Calculated properties

Within ωB97M-V//ωB97X-D3(BJ), the gas-phase dissociation Al(OMe)3⁺ (rearranged) → Al(OMe)2 + OCH3⁺ (rearranged) (remark: not checked against measurements) is found to have an energy change on dissociation at 0 K of 3.09 eV.

the gas-phase dissociation GeHEt⁻ → GeH⁻ + C2H5 was studied in ωB97M-V//ωB97X-D3(BJ) (remark: not checked against measurements), where its energy change on dissociation at 0 K equals 2.21 eV.

the gas-phase dissociation HfCp2(OH)2⁺ → HfCp(OH)2 + Cp⁺ was studied in ωB97M-V//ωB97X-D3(BJ) (remark: not checked against measurements), where its energy change on dissociation at 0 K equals 4.28 eV.

Within ωB97M-V//ωB97X-D3(BJ), the breakup of the free negative ion SiCl₂(NiPr₂)⁻ into SiCl(NiPr₂) and Cl⁻ fragments (remark: not checked against measurements) is found to have an energy change on dissociation at 0 K of 1.47 eV.

Within ωB97M-V//ωB97X-D3(BJ), the gas-phase dissociation GeClBr⁺ → GeCl⁺ + Br (remark: not checked against measurements) is found to have an energy change on dissociation at 0 K of 0.83 eV.

the gas-phase dissociation pyrrole⁺ → C4H4N (SMILES C1=C[N]C=C1) + H⁺ was studied in ωB97M-V//ωB97X-D3(BJ) (remark: not checked against measurements), where its energy change on dissociation at 0 K equals 9.41 eV.

the gas-phase dissociation SO2Br⁻ → SO2 + Br⁻ was studied in ωB97M-V//ωB97X-D3(BJ) (remark: not checked against measurements), where its energy change on dissociation at 0 K equals 0.85 eV.

the gas-phase dissociation ZrCl2(NMe2)⁻ → ZrCl2 + NMe2⁻ was studied in ωB97M-V//ωB97X-D3(BJ) (remark: not checked against measurements), where its energy change on dissociation at 0 K equals 4.45 eV.

the gas-phase dissociation of the loosely bound CHClBr₂⁻ complex into CHClBr⁻ and Br was studied in ωB97M-V//ωB97X-D3(BJ) (remark: not checked against measurements), where its energy change on dissociation at 0 K equals 2.18 eV.

Within ωB97M-V//ωB97X-D3(BJ), the breakup of the free negative ion WOBr⁻ into WBr⁻ and O fragments (remark: not checked against measurements; a ground state's spin is unsure) is found to have an energy change on dissociation at 0 K of 7.68 eV.

the gas-phase dissociation PHEt⁺ (rearranged) → PH + C2H5⁺ was studied in ωB97M-V//ωB97X-D3(BJ) (remark: not checked against measurements), where its energy change on dissociation at 0 K equals 2.98 eV.

the gas-phase dissociation TaCl5(py)⁻ → TaCl4(py) + Cl⁻ (py: pyridine) was studied in ωB97M-V//ωB97X-D3(BJ) (remark: not checked against measurements), where its energy change on dissociation at 0 K equals 2.39 eV.

the gas-phase dissociation Fe(CO)3(SMe2)⁺ → Fe(CO)2(SMe2) + CO⁺ was studied in ωB97M-V//ωB97X-D3(BJ) (remark: not checked against measurements; a ground state's spin is unsure), where its energy change on dissociation at 0 K equals 9.30 eV.

Within ωB97M-V//ωB97X-D3(BJ), the gas-phase dissociation LuMe3⁺ → LuMe2⁺ + CH3 (remark: not checked against measurements) is found to have an energy change on dissociation at 0 K of 0.78 eV.

H⁺ loss from the rearranged gas-phase GeH(SiH₃)⁺ ion to give Ge(SiH₃) was studied in ωB97M-V//ωB97X-D3(BJ) (remark: not checked against measurements), where its energy change on dissociation at 0 K equals 8.41 eV.

Within ωB97M-V//ωB97X-D3(BJ), the gas-phase dissociation MnOF⁺ → MnF⁺ + O (remark: not checked against measurements; spin-contaminated) is found to have an energy change on dissociation at 0 K of 1.57 eV.

the gas-phase dissociation AlH2Et⁻ → AlH2⁻ + C2H5 was studied in ωB97M-V//ωB97X-D3(BJ) (remark: not checked against measurements), where its energy change on dissociation at 0 K equals 2.32 eV.

Within ωB97M-V//ωB97X-D3(BJ), the gas-phase dissociation TaO(OMe)2⁺ → Ta(OMe)2 + O⁺ (remark: not checked against measurements; a ground state's spin is unsure) is found to have an energy change on dissociation at 0 K of 14.02 eV.

the gas-phase dissociation BH2(OEt)⁺ → BH2 + OEt⁺ (rearranged) was studied in ωB97M-V//ωB97X-D3(BJ) (remark: not checked against measurements), where its energy change on dissociation at 0 K equals 2.17 eV.

Within ωB97M-V//ωB97X-D3(BJ), the gas-phase dissociation Ge(CH2Ph)Cl3⁻ → Ge(CH2Ph)Cl2⁻ + Cl (remark: not checked against measurements) is found to have an energy change on dissociation at 0 K of 2.26 eV.

the gas-phase dissociation BCl(OH2)⁺ → BCl + H2O⁺ was studied in ωB97M-V//ωB97X-D3(BJ) (remark: not checked against measurements), where its energy change on dissociation at 0 K equals 5.19 eV.

Within ωB97M-V//ωB97X-D3(BJ), the dissociation of gas-phase GaF₂Cl⁺ into GaFCl⁺ and F (remark: not checked against measurements) is found to have an energy change on dissociation at 0 K of 1.54 eV.

Within ωB97M-V//ωB97X-D3(BJ), the gas-phase dissociation CH2NHMe⁺ → MeN=CH2 + H⁺ (parent molecule: methylaminomethyl radical) (remark: not checked against measurements) is found to have an energy change on dissociation at 0 K of 9.15 eV.

Within ωB97M-V//ωB97X-D3(BJ), bond cleavage in the gas-phase P(CF₃) anion yielding neutral P and the CF₃ anion (remark: not checked against measurements) is found to have an energy change on dissociation at 0 K of 2.76 eV.

Within ωB97M-V//ωB97X-D3(BJ), the gas-phase dissociation Rh(thd)(CO)⁺ → Rh(CO)⁺ + thd (thd: 2,2,6,6-tetramethyl-3,5-heptanedionato) (remark: not checked against measurements) is found to have an energy change on dissociation at 0 K of 3.78 eV.

Within ωB97M-V//ωB97X-D3(BJ), the gas-phase fragmentation of PtOCl₂⁺ to Cl⁺ and neutral PtOCl (remark: not checked against measurements; a ground state's spin is unsure; spin-contaminated) is found to have an energy change on dissociation at 0 K of 5.03 eV.

Within ωB97M-V//ωB97X-D3(BJ), the gas-phase dissociation Mo(CO)2(NH3)⁺ → Mo(CO)2 + NH3⁺ (remark: not checked against measurements; unsure, as CCSD(T) disagrees; a ground state's spin is unsure) is found to have an energy change on dissociation at 0 K of 5.29 eV.

Within ωB97M-V//ωB97X-D3(BJ), the gas-phase dissociation PMe2Ph⁺ → PMePh + CH3⁺ (remark: not checked against measurements) is found to have an energy change on dissociation at 0 K of 5.26 eV.

the gas-phase dissociation MoCl5(SMe)⁺ (rearranged) → MoCl5⁺ + SMe was studied in ωB97M-V//ωB97X-D3(BJ) (remark: not checked against measurements), where its energy change on dissociation at 0 K equals 2.43 eV.

the gas-phase dissociation TaCl4(SMe)⁻ → TaCl4⁻ + SMe was studied in ωB97M-V//ωB97X-D3(BJ) (remark: not checked against measurements; a ground state's spin is unsure), where its energy change on dissociation at 0 K equals 3.30 eV.

the gas-phase dissociation SiCl3(NEtMe)⁻ → SiCl2(NEtMe) + Cl⁻ was studied in ωB97M-V//ωB97X-D3(BJ) (remark: not checked against measurements), where its energy change on dissociation at 0 K equals 1.41 eV.

Within ωB97M-V//ωB97X-D3(BJ), the gas-phase dissociation AlMe2(OH)⁻ → AlMe(OH)⁻ + CH3 (remark: not checked against measurements; the ion is at best metastable) is found to have an energy change on dissociation at 0 K of 2.28 eV.